compound; symmetry; system; method; remark; result
O at 3.5 atoms per nm² sandwiched between hcp Ru(0001) leads; -; bottom layer named first, in-plane close-packed directions parallel; RPBE; "the same calculation in r2SCAN missed its lab check; an idealized interface; the parted faces rebuild"; work of separation at the weakest cut 3.44 J/m^2
a bilayer of α-In2Se3 (fourfold side up) on α-In2Se3 (fourfold side down) in AbBcA BaCcB stacking; -; under a vertical pressure of 8 GPa, sites lettered from the bottom, anions in capitals; r²SCAN+rVV10; "not checked against measurements; a layer's own planes slip at some shifts, so it may keep its form only by symmetry; the stacking is a saddle in r2SCAN+rVV10 once the layers' own planes may shear"; calculated band-gap energy 0.50 eV
rock salt GaN with Sc on 29.2% of the cation sites; -; stress-free, one quasi-random Ga34Sc14N48 cell; LDA; the same calculation in r2SCAN+rVV10 missed its lab check; relative energy (wurtzite phase = 0) 379.1 meV per formula unit
beta-Si3N4; P63/m; N on Si's site, net spin 0 μB at charge -1 and 1 μB at charge -2; HSE06; such barriers missed their lab check, and real ones can be far lower; "classical electron capture barrier at charge -1 from the configuration coordinate diagram 1.22 eV; Marcus barrier for electron capture in charge state -1 0.65 eV; classical thermal barrier for hole capture from the 1D configuration-coordinate model, starting charge state -2 1.19 eV; Marcus barrier height for hole trapping at the defect with charge -2 0.85 eV"
Al(CH3)3Cl/Mo(111); -; -; rev-vdW-DF2; some starts fell apart, so it may be short-lived; "net atoms-in-molecules (AIM) charge of the adsorbate -0.78 e; Δφ on adsorption at 1.2 nm² per adsorbate 0.08 eV; highest unscaled harmonic adsorbate frequency ω_max 3035 cm^-1"
the gas-phase reaction Hf(SMe)4 → Hf(SMe)3 + SMe; -; -; a collision-limit estimate on ωB97M-V//PBE0-D3(BJ); not checked against measurements; "upper limit of log10 k∞ (k∞ in s⁻¹) at 200 °C -23.3; upper limit of log10 k∞ (k∞ in s⁻¹) at 300 °C -15.8; upper limit of log10 k∞ (k∞ in s⁻¹) at 400 °C -10.6"
a-InGaZnO4; -; "In atom (bonded to 5 O; 3.73 Å from the defect) at interstitial H (charge -1; as H on metal; nearest metals In at 1.8 Å, Zn at 2.0 Å, In at 2.2 Å, In at 2.7 Å and Zn at 2.8 Å)"; HSE06 on r²SCAN geometries; "such values missed their lab check, which had only other elements; a learned potential made the glass; usually not the lowest form at this charge"; indium-115 quadrupolar coupling C_Q -145 MHz
freestanding (100)-oriented Hf0.5Zr0.5O2 thin film 3 cation layers thick, cut from the ferroelectric orthorhombic Pca2_1 phase; -; clean slab, c as the polar axis, Hf layers alternating with Zr layers, sides named by the initial, as-cut polarization; one-shot HSE06 on r²SCAN+rVV10 orbitals and geometries; "not checked against measurements; the film left that phase as it relaxed, and what it became depends on the search"; "surface excess energy per unit area relative to the parent crystal, averaged over both sides 1.336 J/m^2; relative energy with the bulk monoclinic (P21/c) phase set to zero 774.8 meV per cation"
Rh; Fm-3m, no. 225; Nb(Rh) center; PBEsol + defect scattering theory; -; residual resistivity per atomic percent in the dilute limit 2.31 μΩ cm per at.%
SiOCH, modeled as methylated amorphous SiO2 with 2.8 Si-CH3 and 1.4 OH per nm²; -; reaction O-H* + Al(iBu)3 → O-Al(iBu)2* + isobutane (Al(iBu)3 = triisobutylaluminium), 1.45 nm² supercell; r²SCAN+rVV10; "this method missed its lab check on barriers; crowded by its periodic images; one patch of a glass that a learned potential made; the slab may have a lower form"; activation barrier relative to the adsorbed state 0.30 eV
bare TiN(100); -; "reaction MoCl5 → MoCl4* + Cl* at a full inhibitor layer of butyltrihydroxysilane (bound by Si(nBu)(OH)3 → SiC4H11O3* + ½ H2; 5.6 per nm²), 1.78 nm² cell, gas at 10 Pa"; transition-state theory on r²SCAN+rVV10; "not checked against measurements; a surface atom is drawn up, over an unknown barrier; from a constrained structure, not a true saddle; the adsorbed precursor is ionized, so this holds only at about one per cell; the final products' energy is unknown; with estimated vibrations"; "common logarithm of the net per-site reaction rate in s⁻¹ at 250 °C, competition from other reactions ignored -41.7; common logarithm of the net per-site reaction rate in s⁻¹ at 400 °C, competition from other reactions ignored -32.9; common logarithm of the net per-site reaction rate in s⁻¹ at 550 °C, competition from other reactions ignored -27.3"
NiLuSi2; Cmcm, no. 63; DFT-r2SCAN optimised structure, a_0 < c_0 < b_0; HSE06 + Boltzmann transport with a constant mean free path; the same calculation in r2SCAN missed its lab check; "apparent carrier concentration from the magnitude of the mean Hall coefficient at 295 K 3.41 ×10²² cm⁻³; 295 K Hall mobility per nm of MFP 1.27 cm²/Vs"